Task: estimate the r2SCAN+rVV10 result for MgSnS3 (space group R-3).
Answer: calculated Eg 1.87 eV

Task: estimate the PBEsol, harmonic result for Au2TlPb3 (space group P-4m2).
Answer: lowest Γ-point optical phonon frequency (PBEsol, negative if imaginary) 32 cm⁻¹, highest Γ-point phonon frequency without LO-TO splitting (PBEsol) 105 cm⁻¹, PBEsol frequency of the softest cell-doubling mode (negative values denote imaginary modes) 17 cm⁻¹, GGA-PBEsol frequency of the leading phonon instability (negative, 0 if absent) 0 cm⁻¹, highest phonon frequency calculated with PBEsol 106 cm⁻¹ and centroid of the PBEsol phonon density of states 64 cm⁻¹

Q: What does DFT (r2SCAN) give for Cs2Pt (space group P63/mmc)?
A: The ε(0) is 25.9.

Task: estimate the DFT (PBEsol) result for Ra4Hg (space group I4/m).
Answer: electron-phonon-coupling-weighted log-average phonon energy 4.6 meV, clean-limit London penetration depth 89 nm, coherence length ξ of the defect-free superconductor 518 nm and λ⟨ω²⟩ 15 meV²

Q: What does DFT (PBE) give for ScNi4As2 (space group P42/mnm)?
A: The crystal density is 7.53 g cm⁻³, the decomposition energy ΔEd (compound minus competing phases) is -33 meV atom⁻¹, the cohesive energy (E_coh) is 4.74 eV atom⁻¹ and the density of states at the Fermi level is 0.66 per eV per atom.

Task: estimate the DFT (r2SCAN) result for LiCo2As2 (space group I4/mmm).
Answer: crystal density 6.16 g cm⁻³, decomposition energy ΔEd (compound minus competing phases) 69 meV atom⁻¹, cohesive energy (E_coh) 3.64 eV atom⁻¹ and density of states at the Fermi level 0.44 per eV per atom

Q: What does r2SCAN+D4 give for NbO2I (space group Pnma)?
A: The cell volume per atom is 19.6 A^3/atom.

Q: What does r2SCAN+rVV10 give for hexagonal CsCdBr3?
A: The lowest optic-mode frequency ω_opt,min is 34 cm⁻¹, the ω_max(Γ) with LO–TO splitting is 187 cm⁻¹, the total hyperbolic bandwidth is 91 cm⁻¹ and the lowest IR-active phonon frequency is 34 cm⁻¹.

Task: estimate the DFT (r2SCAN) result for Bi2ZnO4 (space group I222).
Answer: electron DOS mass 2.14 m₀, electron effective mass in the lightest direction 0.24 m₀, largest principal value of the conduction-band effective mass tensor 23.16 m₀, energy separation to the next conduction band at the CBM 0.10 eV, valence-band DOS effective mass 7.97 m₀ and effective hole mass mh* along the direction of smallest mass 2.66 m₀

Task: estimate the at 0 K, the Pockels tensor result for ScTaO3F2 (space group C2/c).
Answer: max. clamped EO coefficient rij 0.00 pm/V, maximum clamped n³r/ε (ε along the applied field) 0.00 pm/V and clamped (n³r)_max 0.0 pm/V

Task: estimate the DFT (r2SCAN) result for CsCdAsO4 (space group Cc) (remark: without LO-TO splitting).
Answer: highest optical phonon frequency at Γ 898 cm⁻¹

Task: estimate the r2SCAN, for the best-conducting or the mean polarisation result for Li15Cu8Ge6 (space group R-3m) (wavelength: 633, thickness: 10).
Answer: lowest plasmon energy (best-conducting or mean polarization) 2.55 eV

Q: What does r2SCAN+rVV10, averaged at 300 K give for Lu2CdSe4 (space group Fd-3m)?
A: The direction-averaged hole mass is 0.78 m₀.

Q: What does DFT (r2SCAN) give for KBr2Cl (space group P2/m)?
A: The electronic contribution to the dielectric constant is 4.35.

Task: estimate the DFT (PBEsol) result for LiPtSb (space group F-43m) (wavelength: 633, thickness: 10).
Answer: lowest of the three principal plasma energies 7.04 eV, reflectivity R(λ = 633 nm) 84 %, quasi-static Q_LSPR (−ε1/ε2) at 633 nm 2.98, lightness index L* 86, CIELAB red–green component 0.00 and CIE b* 36

Task: estimate the r2SCAN+rVV10 result for LiSr2Sn3 (space group Cmcm).
Answer: ΔHf -0.61 eV atom⁻¹